Simulation summary

perovskite potassium trifluoroferrate(II)
functional: DFT-PBEsol
remark: not the ground state
total magnetic moment per atom: 0.00 μB/atom

V₂GdGe₂ (space group I4/mmm, #139), lattice parameters set to GdMn₂Ge₂ values
functional: LDA (VWN)
density of states within about 0.2 eV of the Fermi energy: 0.592 states/eV per atom
spin polarisation in the vicinity of the Fermi level: 3.77 %
max. atomic spin moment ms: 6.941 Bohr magnetons

Zr₃Si₃N₈ (space group R3, #146)
functional: revPBE
effective mass of electrons: 0.97 m0

Hf₂YKO₆ (space group Amm2, #38)
functional: MACE-MPA-0 (machine-learned potential)
average volume per atom: 14.0 Å3/atom

HfMg₄SiO₈ (space group C2/m, #12)
functional: SCAN
average volume per atom: 10.5 Å3/atom

AlNb₂CN₂ (space group I4mm, #107)
functional: DFT-r2SCAN
theoretical density: 6.811 g/cm3
average distance from each atom to its closest neighbor: 2.100 Å
length of lattice vector a: 3.057 Å
cell parameter along the c axis: 13.19 Å
mean distance d_avg of the 6 nearest atoms from the Al site: 2.120 Å

PdFe₃Li₃O₈ (space group R-3m, #166), (0001) plane strained biaxially by +1.6%
functional: DFT-HSE06
calculated bandgap energy: 2.64 eV

Al₂NbTi (space group Cmmm, #65)
functional: MACE-MPA-0 (machine-learned potential)
average volume per atom: 16.5 Å3/atom